First-principles data

At the r²SCAN level, Ru7La3 (Pnma, orthorhombic) shows a density of 9.90 g/cm³, an energy above competing phases of 76 meV/atom, a cohesive energy of 5.66 eV/atom and a states at Fermi level of 0.90 per eV per atom.

According to r2SCAN+rVV10, PtZnAg2S4 (P2_1/c, monoclinic) has a theoretical least direct gap of 0.70 eV.

According to G0W0@r2SCAN, with spin-orbit coupling where it matters, at 300 K, SbI2Cl (P-1) (start: r²SCAN, carriers: both) has a density-of-states mass of the electrons by G0W0 of 1.54 mₑ and a density-of-states mass of the holes by G0W0 of 2.85 mₑ.

According to r²SCAN, Al4CrTi7N4 (P6_3mc, hexagonal) has a volume of 12.8 Å³/atom.

At the diffusion Monte Carlo on cohesion (with LDA's fixed nodes, against r2SCAN+rVV10) level, Be4P2S (I-4m2, tetragonal) shows a correction by diffusion Monte Carlo to the cohesive energy of -0.39 eV per atom.

According to r²SCAN, SbB2O2F5 (P-1, triclinic) has a net magnetic moment of 0.00 μB/atom.

According to r2SCAN+rVV10, CuCdSi3As5 (Pna21) has a net magnetic moment of 0.00 μB/atom.

According to G0W0@HSE06 with spin-orbit coupling, SnCd3 (Pm-3m, cubic) (start: HSE06) has a margin of the class by G0W0 of 0.31 eV, an inversion energy by G0W0 (negative if inverted) of -3.26 eV and a lasting inversion energy by G0W0 of 0.00 eV.